TaH3(cyclo[CCHCHCHCH])Cp adsorbed on N-terminated ε-TaN(10-11) / rev-vdW-DF2 (remark: an adsorbate's ring lies on the surface, and has nearly left its metal) / internal C-H bond length of the adsorbate 1.15 Å / longest Ta–H bond in the adsorbed species 2.00 Å
SiH3CH3 adsorbed on Si-terminated PtSi(011) (axes b < a < c) precovered with 6.3 Cl per nm², 1.58 nm² cell / rev-vdW-DF2 (remark: the surface itself rearranges) / internal C-H bond length of the adsorbate 1.10 Å / internal C-Si bond length of the adsorbate 1.88 Å / longest Si–H bond in the adsorbed species 1.50 Å